Computed values

compound  system  functional  remark  energy of the heaped or upright form less the flat-lying form [eV]
a 4-atom Fe cluster on Co(0001)  unreacted with the surface  RPBE  the same calculation in r2SCAN+rVV10 missed its lab check  1.12
a 4-atom Ru cluster on monolayer MoTe2  unreacted with the surface  rev-vdW-DF2  the same calculation in r2SCAN+rVV10 missed its lab check; rests on an intact structure that is metastable against reacting with the surface; the flat form isn't level  -0.49
Pd6 supported on trimethylsilylated α-cristobalite SiO₂(101) with OSiMe3 and OH surface densities of 2.4 and 2.4 nm⁻², respectively  unreacted adsorbed state  rev-vdW-DF2  the same calculation in r2SCAN+rVV10 missed its lab check; may include a change of the surface itself; an atom lies within the surface; the flat form may be barely stable, or a saddle; the flat form isn't level  -3.81
Nb_3/ML-MoSe₂ (ML = monolayer)  unreacted adsorbed state  PBEsol  the same calculation in r2SCAN+rVV10 missed its lab check; the program warned about an electronic state; the heaped form may be barely stable, or a saddle  1.62
Mn_4 on clean RuO₂(110)  unreacted adsorbed state  r²SCAN+rVV10  this method missed its lab check; rests on an intact structure that is metastable against reacting with the surface; the slab's magnetism may be an artefact  1.82
6-atom Nb cluster on the Rh(111) surface  unreacted adsorbed state  RPBE  the same calculation in r2SCAN+rVV10 missed its lab check  0.88
a 5-atom Ru cluster on bare GaN(10-10)  unreacted with the surface  PBEsol  the same calculation in r2SCAN+rVV10 missed its lab check; a larger cell may hold a lower, longer shape; the program warned about an electronic state  0.53
Pt_5/(2×1)-O/W(110) (θ_O = 0.5 ML, O at 3-fold hollow sites)  unreacted adsorbed state  RPBE  the same calculation in r2SCAN+rVV10 missed its lab check; a larger cell may hold a lower, longer shape; rests on an intact structure that is metastable against reacting with the surface; the flat form may be barely stable, or a saddle; the flat form isn't level  -0.26
a 5-atom Ir cluster on bare monoclinic WO3(001)  unreacted with the surface  r²SCAN+rVV10  this method missed its lab check; the flat form isn't level  -1.16
a 5-atom Bi cluster on Si(111), with one CH3 on each top Si atom  unreacted with the surface  PBEsol  the same calculation in r2SCAN+rVV10 missed its lab check  -1.04
Pt cluster of 5 atoms on β-Si₃N₄(101̄0) carrying 4.5 NH₂/nm² and 4.5 NH/nm²  unreacted adsorbed state  rev-vdW-DF2  the same calculation in r2SCAN+rVV10 missed its lab check; may include a change of the surface itself; an atom lies within the surface; a lower flat form between the capping groups may have been missed; the flat form isn't level  0.08